transition-state theory on optB88-vdW//r2SCAN+rVV10 (no better than guessing on published processes) run on bare TiN(100) versus amorphous Al2O3 with 7.2 OH per nm², initial uptake of tetrakis(dimethylamido)molybdenum after the inhibitor aniline (100 Pa; a full layer wherever it stays), precursor at 10 Pa (remark: r2SCAN+rVV10 missed its lab check on sticking probabilities; first steps on ideal surfaces, not a film's selectivity; one patch of a glass that a learned potential made; the slab has a lower form; this approach missed its lab check on selectivity; uptake on TiN(100) is rough) finished: decades of uptake selectivity, TiN(100) over Al2O3, at 150 °C = -52.1
ωB97M-V//ωB97X-D3(BJ) run on reaction PO2Cl(g) + e⁻ → PO2⁻(g) + Cl(g) (remark: not checked against measurements) finished: thermodynamic threshold energy at 0 K = 0.07 eV
r²SCAN run on a regular Si-O bond near the interface of SiO2 on the polar faces of 4H-SiC, 1.7 Å into the amorphous SiO2 from interface 1, the Si face, (0001), of 4H-SiC against SiO2, total charge 0, reaction: Si-O + H2 → Si-H + H-O (remark: one path at one site in one model; not checked against measurements) finished: forward reaction barrier = 3.03 eV, reverse energy barrier = 1.14 eV, energy change of the reaction (products minus reactants) = 1.90 eV
ωB97M-V//ωB97X-D3(BJ) run on gas-phase dissociation MoO(NMe2)2⁺ → Mo(NMe2)2⁺ + O (remark: not checked against measurements) finished: dissociation energy at 0 K = 6.21 eV
harmonic transition-state theory on optB88-vdW//rev-vdW-DF2 run on SiN(CH3)2* → N(CH3)2* + Si* on the (111) face of NiSi2 terminated by Si (remark: the same calculation in rev-vdW-DF2 missed its lab check on barriers) finished: log₁₀ of the forward rate constant k_f (s⁻¹) at 200 °C = 7.3, log₁₀ of the forward rate constant k_f (s⁻¹) at 300 °C = 8.3, log₁₀ of the forward rate constant k_f (s⁻¹) at 400 °C = 9.1, log10 of the reverse reaction rate per site in s⁻¹ at unit coverages and 300 °C = 5.6
r²SCAN run on amorphous ternary oxide containing gallium and zinc in a mole ratio of 1 to 1, O atom (bonded to 3 Ga and 1 Zn; to 2 Ga and 1 Zn without the defect; 3.69 Å from the defect) at an O vacancy (charge +2; the missing O was bonded to 2 Ga and 2 Zn; nearest metals Ga at 2.5 Å, Zn at 2.6 Å, Zn at 3.0 Å, Ga at 3.1 Å and Zn at 3.1 Å) (remark: not checked against measurements; a learned potential made the glass; without the cell's charged background, about 0.2 eV higher per unit of positive charge; with the core hole its sign may differ) finished: initial-state O 1s core-level binding energy shift relative to the O average in the defect-free film = 0.54 eV, O 1s binding energy shift in the initial-state approximation, relative to the same atom without the defect = 0.46 eV
r2SCAN+rVV10 run on wurtzite GaN with Mg on 4.17% of the cation sites and Hf on 4.17% of the cation sites, stress-free, one quasi-random Ga44Mg2Hf2N48 cell, single domain (remark: not checked against measurements) finished: piezoelectric tensor element e33 = 0.94 C m⁻², piezoelectric tensor element e31 = -0.46 C m⁻², piezoelectric tensor element e15 = -0.31 C m⁻², effective e31 of a clamped film = -0.73 C m⁻²
ωB97X-D3(BJ) run on TS of the ligand exchange RhCl(CO)2(g) + BH3(g) → RhH(CO)2(g) + BH2Cl(g), singlet path, step 2 of 2 finished: modulus of the imaginary frequency ω‡ = 169 cm⁻¹, Rh···B separation in the additional bonding contact between the reactants = 2.15 angstrom, bond order (Mayer) of the additional Rh···B bonding interaction between the reactants = 0.33, Rh···H separation in the additional bonding contact between the reactants = 1.97 angstrom, bond order (Mayer) of the additional Rh···H bonding interaction between the reactants = 0.17, net charge of the first reactant fragment from Hirshfeld population analysis = 0.16 e
ωB97M-V//ωB97X-D3(BJ) run on gaseous PH3, name: phosphine finished: P 3p character of the vertically ionized orbital = 75 %, P 3s character of the vertically ionized orbital = 16 %, H 1s character of the vertically ionized orbital = 8 %, r_rms (ionized orbital, vertical ionization) = 1.4 angstrom
DD-RSH-CAM run on beta-silicon carbide, Au at the Si position (AuSi) finished: shortest Au–C bond length, q = -1 = 2.11 angstrom, Δr(Au) from the lattice site, q = -1 = 0.06 angstrom, shortest Au–C bond length, q = -2 = 2.14 angstrom, Δr(Au) from the lattice site, q = -2 = 0.01 angstrom
GGA-PBEsol run on a 6-atom Au cluster on Cu(100), lowest form found, unreacted with the surface (remark: the same calculation in r2SCAN+rVV10 missed its lab check; a larger cell may hold a lower, longer shape) finished: island binding energy per atom with respect to well-separated adatoms (> 0 if bound) = 0.15 eV, energy to remove one atom from the cluster as an isolated adatom = 0.11 eV, formation energy per atom relative to the bulk metal = -0.07 eV, cluster binding energy per atom with respect to atoms in vacuum (> 0 if bound) = 3.80 eV, fragmentation energy into adsorbed clusters of 4 and 2 atoms = 0.18 eV, fragmentation energy into adsorbed clusters of 3 and 3 atoms = 0.00 eV
r²SCAN run on platinum silicide (PtSi) (Pnma), Ti at the Pt position (TiPt) (remark: not checked against measurements; the crystal distorts easily, so it may depend on the cell) finished: formation energy above that of the most favorable Ti site, at the Pt-rich extreme where the formation energy of a native defect falls to zero = 0.00 eV, formation energy above that of the most favorable Ti site, at the Si-rich extreme where the formation energy of a native defect falls to zero = 0.00 eV, formation energy relative to the most stable Ti site, at the midpoint of the chemical potential range = 0.00 eV